Computed values

Crystal; Space group; System; Theory; Electron affinity [eV]
C8H40N4O16P4(011) surface; P21/c; top layer H (out of 4 H), then CH2 (out of CH3O2), H (out of HN), half a plane of H, H, C, N (out of HN), HO2 (out of CH3O2), 2 H, H, 3 H (out of 4 H) and CO, from the bulk band edges; HSE06; -0.85
BaMnP2O7; P21/c; (010) surface, ending in P over O, from the bulk band edges; HSE06; 0.81